First-principles data

Formula & Functional & Result \\
\hline
Σ9(114) W with B_i at GB site 1 & r2SCAN & segregation energy per defect -4.14 eV; boundary energy -0.49 J/m²; excess volume 0.455 Å \\
Σ13(134) boundary in molybdenum with oxygen occupying interstice 3, the host atom at the loose site replaced by carbon and the one at the tight site removed & PET-MAD (a learned potential, relaxed ang: 5.5) & segregation energy per defect -1.41 eV; boundary energy 0.71 J/m²; excess volume 1.10 Å \\
Cu Σ5(310) GB with three O interstitials (sites 1, 2 and 3) & HSE06 (VASP, on a learned potential's structure, coarse mesh) & segregation energy per defect -1.13 eV \\
a Σ11(113) grain boundary in Ir with N in hole 1, in a 2-fold cell & LDA (VASP, on a learned potential's structure) & segregation energy per defect 0.0800 eV; boundary energy 0.69 J/m² \\
Σ9(221) Ir with Si_i at GB site 1 & LDA (VASP, on a learned potential's structure, mesh ang: 32) & segregation energy per defect -0.92 eV; boundary energy 0.78 J/m² \\
Cu Σ13(510) grain boundary (configuration 2, spacious and tight atomic sites both vacant) & PET-MAD (a learned potential) & segregation energy per defect -1.07 eV; boundary energy 1.15 J/m²; excess volume 0.218 Å \\
Σ13(320) grain boundary in copper with one sulfur atom occupying interstice 1 and another replacing the host atom at the expanded site & r²SCAN (VASP, on a learned potential's structure, cutoff ev: 450, mesh ang: 32) & segregation energy per defect -1.10 eV \\
a Σ17(530) grain boundary in Mo, second form, with its roomy atom taken out and its tight atom taken out & PET-MAD (a learned potential, grain ang: 11) & segregation energy per defect -1.52 eV; boundary energy 3.192 J/m²; excess volume 0.562 Å \\
Ru grain boundary on (11-24) with interstitial hole 2 occupied by S & r²SCAN (VASP, on a learned potential's structure, cutoff ev: 450, mesh ang: 32, semicore: True) & segregation energy per defect -1.97 eV; boundary energy 0.98 J/m² \\
Rh Σ11(113) grain boundary with P at interstitial site 1 & HSE06 (our DFT code, on a learned potential's structure, mesh ang: 24) & segregation energy per defect -0.85 eV; boundary energy -0.56 J/m² \\
a Σ3(112) grain boundary in Mo with O in hole 2, in a 3-fold cell & r2SCAN & segregation energy per defect -1.67 eV; boundary energy -0.0600 J/m²; excess volume 0.235 Å; specific resistance 0.816 fΩ m² \\
a Σ27(115) grain boundary in Cu with O in hole 2 and S for its roomy atom & r²SCAN (VASP, on a learned potential's structure, cutoff ev: 450, mesh ang: 32) & segregation energy per defect -0.37 eV \\
Σ7(123) grain boundary in Mo (structure 2) with C at interstitial site 1 and substitutional C at the compressed site & r²SCAN (VASP, on a learned potential's structure, cutoff ev: 450, mesh ang: 32, semicore: True) & segregation energy per defect -1.83 eV \\
a Σ5(210) grain boundary in Cu with C in hole 1, in a 2-fold cell & HSE06 (our DFT code, on a learned potential's structure, coarse mesh) & segregation energy per defect -0.85 eV; boundary energy 0.38 J/m² \\
a (21-30) grain boundary in Ru with O in hole 1 and O in hole 2 & r²SCAN (our DFT code, on a learned potential's structure, grain ang: 14, mesh ang: 32, relaxed ang: 9) & segregation energy per defect -2.06 eV; boundary energy -0.21 J/m² \\
Σ5(310) boundary in Cu with co-segregated C (interstitial position 1) and O (open substitutional position) & r2SCAN & segregation energy per defect -0.73 eV; boundary energy -0.19 J/m²; excess volume 1.31 Å \\
a Σ5(210) grain boundary in Ir with Cl for its roomy atom & r²SCAN (our DFT code, on a learned potential's structure, grain ang: 14, mesh ang: 24, relaxed ang: 10) & segregation energy per defect -2.31 eV \\
Co Σ11(113) grain boundary with B at interstitial site 1 & r2SCAN & segregation energy per defect -1.61 eV; boundary energy -1.97 J/m²; excess volume 0.280 Å; specific resistance 0.583 fΩ m² \\
Ru grain boundary on (11-21) with interstitial hole 1 occupied by C & r2SCAN & segregation energy per defect -0.62 eV; boundary energy 0.54 J/m²; excess volume 0.347 Å \\
Σ7(123) rhodium grain boundary with hydrogen segregated to interstitial site 1 and phosphorus to interstitial site 3, and with hydrogen replacing the host atom at the large-volume site and sulfur the one at the small-volume site & r²SCAN (VASP, on a learned potential's structure, cutoff ev: 450, mesh ang: 32, semicore: True) & segregation energy per defect -0.79 eV \\
Ru grain boundary on (10-13) with interstitial hole 1 occupied by P & r²SCAN (VASP, on a learned potential's structure, cutoff ev: 450, mesh ang: 32, semicore: True) & segregation energy per defect -0.57 eV \\
a (10-12) grain boundary in Ru with C in hole 3 and S for its tight atom & r²SCAN (our DFT code, on a learned potential's structure, grain ang: 15, mesh ang: 48, relaxed ang: 10) & segregation energy per defect -0.91 eV \\
a Σ19(116) grain boundary in Mo with O in hole 3 and S for its roomy atom and O for its tight atom & r2SCAN & segregation energy per defect -2.17 eV; boundary energy -1.25 J/m²; excess volume 1.20 Å \\
Mo Σ11(113) GB with a loose-site vacancy and S segregated to interstitial site 3 & PET-MAD (a learned potential) & segregation energy per defect -0.3 eV; excess volume 1.23 Å \\
Ru (10-12) GB containing a vacancy at its loose site & HSE06 (our DFT code, on a learned potential's structure, coarse mesh) & segregation energy per defect -0.41 eV \\
Rh Σ19(331) GB with interstitial S at site 1 in a 2-fold supercell & r2SCAN & segregation energy per defect -2.12 eV; excess volume 0.588 Å \\
a Σ3(112) grain boundary in W with O in hole 1 & r²SCAN (our DFT code, on a learned potential's structure, mesh ang: 32, spin orbit: True) & segregation energy per defect -1.65 eV \\
vacancy-containing W Σ9(114) GB (host atom missing from the site with large free volume) & r²SCAN (our DFT code, on a learned potential's structure, grain ang: 18, mesh ang: 40, relaxed ang: 12) & segregation energy per defect -3.44 eV \\
Σ11(113) grain boundary in iridium with phosphorus replacing the host atom at the most spacious site & r2SCAN & segregation energy per defect -1.67 eV; boundary energy -1.58 J/m²; excess volume 1.30 Å; specific resistance 1.305 fΩ m² \\
Σ11(332) CSL boundary in W decorated with B in interstice 2, O in interstice 3 and Si in place of the W atom with the most free volume & r2SCAN & segregation energy per defect -2.07 eV; boundary energy -1.65 J/m²; excess volume 1.21 Å; specific resistance 1.473 fΩ m² \\
Σ3(111) GB in Co with interstitial N at site 1 in a 4× supercell & r²SCAN (our DFT code, mesh ang: 32) & segregation energy per defect -0.35 eV \\